Computed values

The (130) surface of Ti4SiN2 (space group Cmcm) was studied in DFT (PBEsol), where its surface energy equals 1.8 J/m2.
the Sn2AlZr5 (2 1 1) surface (space group I4/mcm, tetragonal) was studied in r2SCAN meta-GGA, where its surface energy equals 1.7 J/m2.
Within r²SCAN+rVV10, the In2Cu2SiS6 (1 1 1) surface (space group Cc, monoclinic) (remark: may be polar) is found to have a surface energy of 0.6 J/m2.
Within r2SCAN meta-GGA, the Co4Mn3Ge (01-15) surface (space group R-3m, rhombohedral) is found to have a surface energy of 2.4 J/m2.
the Pd2LuSi (2 0 1) surface (space group Pnma, orthorhombic) was studied in r2SCAN meta-GGA, where its surface energy equals 1.6 J/m2.
Within r²SCAN+rVV10, the (001) surface of PbY2Te4 (space group P2/m) (remark: may be polar) is found to have a surface energy of 0.7 J/m2.
the La3AsS6 (0 2 1) surface (space group Cmc2_1, orthorhombic) was studied in r²SCAN+rVV10, where its surface energy equals 0.6 J/m2.
the NiSnB2O6 (11-26) surface (space group R-3, rhombohedral) was studied in r²SCAN+U, where its surface energy equals 1.3 J/m2.